Calculated properties

We ran r2SCAN on Pt on In's site in zinc-blende InP in F-43m (in its lowest form at each charge) (remark: the spin is unsure) and found that its isotropic principal value of the elastic dipole (positive if it expands the crystal) (charge 0) is -5.8 eV. When Coᵢ in sphalerite (SZn) (in the energetically most favorable arrangement on its migration route) is calculated with r2SCAN (remark: not checked against measurements), the isotropic principal value of the elastic dipole (positive if it expands the crystal) (charge +1, Fermi level at the valence band top) is 4.2 eV. When Cu(Ga) in GaSb (charge-state-specific ground-state geometry) is calculated with HSE06 (remark: not checked against measurements), the isotropic principal value of the elastic dipole (positive if it expands the crystal) (charge -2, Fermi level at the valence band top) is -2.3 eV.